First-principles data

Formula  Case  Functional  Quadrupole coupling eQVzz/h of ⁶⁹Ga [MHz]  Net spin on the atom (in its Voronoi cell) [electrons]
wurtzite GaN  Mg substituting for Ga neighboring Mn substituting for Ga, charge +1, spin 1, about Cs symmetry, nucleus: Ga with 4 N at 1.92 to 2.03 Å, 3.2 Å from the atom with the most spin, mean of 2 alike  PBEsol on HSE06 geometries  23.6  0.010